Computed values

CoCu (P-6m2), -0.8% biaxial strain in the (11-20) plane | PBEsol | lattice strain Δd/d0 of the (11-20) planes 0.744 %
HgSiN2 (P3m1), +1.2% biaxial strain in the (11-20) plane | PBE | lattice strain Δd/d0 of the (11-20) planes -0.999 %
hcp copper, -1.2% biaxial strain in the (11-20) plane | PBEsol | lattice strain Δd/d0 of the (11-20) planes 1.235 %
wurtzite indium monoantimonide, +2% biaxial strain in the (11-20) plane | PBE | lattice strain Δd/d0 of the (11-20) planes -1.269 %
wurtzite mercury(II) telluride, +1.2% biaxial strain in the (11-20) plane | PBE | lattice strain Δd/d0 of the (11-20) planes -1.099 %
NiAs-type chromium(II) telluride (P63/mmc), -1.2% biaxial strain in the (11-20) plane | PBEsol | lattice strain Δd/d0 of the (11-20) planes 0.513 %
Ta4CN (P312), -0.8% biaxial strain in the (11-20) plane | PBEsol | lattice strain Δd/d0 of the (11-20) planes 0.684 %
4H-carborundum (P63mc), -1% biaxial strain in the (11-20) plane | PBEsol | lattice strain Δd/d0 of the (11-20) planes 0.370 %
Sn5GeSi4 (R3m), +1% biaxial strain in the (11-20) plane | PBEsol | lattice strain Δd/d0 of the (11-20) planes -0.876 %
Sr3ZrTi2O9 (P-3m1), +0.75% biaxial strain in the (11-20) plane | PBEsol | lattice strain Δd/d0 of the (11-20) planes -0.523 %
Sn4C3Ge (P3m1), -2.4% biaxial strain in the (11-20) plane | rev-vdW-DF2 | lattice strain Δd/d0 of the (11-20) planes 2.308 %
InCrO3 (R3c), +1% biaxial strain in the (11-20) plane | PBE | lattice strain Δd/d0 of the (11-20) planes -0.853 %